Calculated properties

* AuZn2Y2Ca (space group #107): GGA-PBEsol average DOS within approximately ±0.4 eV of the Fermi level 0.704 states/eV per atom, Voigt–Reuss–Hill shear modulus 31.02 GPa, polycrystalline Young's modulus (Hill) 79.58 GPa, elastic constant C11 108.7 GPa, elastic constant C12 29.83 GPa, elastic constant C13 45.37 GPa
* Ga2Fe2Rh3Co (space group #69): r2SCAN+rVV10 average DOS within approximately ±0.4 eV of the Fermi level 0.447 states/eV per atom, DOS spin polarization near E_F -13.82 %, maximum site-projected spin moment 3.322 μ_B, formation energy referenced to the P4/mmm phases of Co2FeGa and Rh2FeGa 15.67 meV/atom
* Zr2HfAs4 (space group #122): GGA-PBEsol average DOS within approximately ±0.4 eV of the Fermi level 0.248 states/eV per atom, Voigt–Reuss–Hill shear modulus 70.60 GPa, polycrystalline Young's modulus (Hill) 178.9 GPa, highest Γ-point phonon frequency of the simulation cell 232.4 cm^-1, formation energy referenced to the I-43d phases of Hf3As4 and Zr3As4 -0.653 meV/atom, Poisson's ratio (Hill) 0.267
* AlB2-type ZrB2 (space group P6/mmm): SCAN average DOS within approximately ±0.4 eV of the Fermi level 0.100 states/eV per atom
* Ni2SrBaSi2 (space group #74): r²SCAN average DOS within approximately ±0.4 eV of the Fermi level 0.656 states/eV per atom, highest Γ-point phonon frequency of the simulation cell 357.9 cm^-1, formation energy referenced to the P4/nmm phases of BaNiSi and SrNiSi 0.859 meV/atom
* Ga (space group R-3m), at 3 GPa: MS-PBEl average DOS within approximately ±0.4 eV of the Fermi level 0.251 states/eV per atom
* SrMn2P2 (space group Fmmm): PBEsol+SOC average DOS within approximately ±0.4 eV of the Fermi level 0.715 states/eV per atom, maximum site-projected spin moment 1.419 μ_B, max. abs. orbital moment on a single atom 0.021 μ_B
* AuAgCo2Ca2Ge4 (space group #21): GGA-PBEsol (remark: not the ground state) average DOS within approximately ±0.4 eV of the Fermi level 0.630 states/eV per atom, DOS spin polarization near E_F -22.05 %, Voigt–Reuss–Hill shear modulus 39.64 GPa, polycrystalline Young's modulus (Hill) 104.0 GPa, highest Γ-point phonon frequency of the simulation cell 245.2 cm^-1, maximum site-projected spin moment 1.084 μ_B
* GaNb3C2 (space group #194): HSE06 average DOS within approximately ±0.4 eV of the Fermi level 0.212 states/eV per atom
* CoCN2 (space group #166): r2SCAN+rVV10 (remark: doubtful: a missing or small moment may come from starting with too little spin, or none) average DOS within approximately ±0.4 eV of the Fermi level 0.399 states/eV per atom
* Na2AgAuF4 (space group Pm): SOGGA average DOS within approximately ±0.4 eV of the Fermi level 0.244 states/eV per atom
* Ni3Cu2Pt (space group C2/m): AM05 average DOS within approximately ±0.4 eV of the Fermi level 1.306 states/eV per atom, DOS spin polarization near E_F -38.76 %, maximum site-projected spin moment 0.494 μ_B
* GaAlW2S8 (space group #8): vdW-DF3-opt2 average DOS within approximately ±0.4 eV of the Fermi level 0.190 states/eV per atom, formation energy referenced to the C2/m phases of WAlS4 and WGaS4 0.824 meV/atom
* Sc2Co3PtAg2 (space group Fmmm): LDA average DOS within approximately ±0.4 eV of the Fermi level 0.977 states/eV per atom, DOS spin polarization near E_F -76.72 %, maximum site-projected spin moment 1.057 μ_B
* Sc2InYTe2 (space group #99): r²SCAN average DOS within approximately ±0.4 eV of the Fermi level 0.826 states/eV per atom, highest Γ-point phonon frequency of the simulation cell 260.4 cm^-1
* Ti2IrSi2 (space group Immm): HSE06 average DOS within approximately ±0.4 eV of the Fermi level 0.544 states/eV per atom